monoclinic TiV3C2AsP (space group Cm) / r²SCAN / alloy formation enthalpy from the P3m1 parent compounds TiV3C2P2 and TiV3C2As2 6.905 meV/atom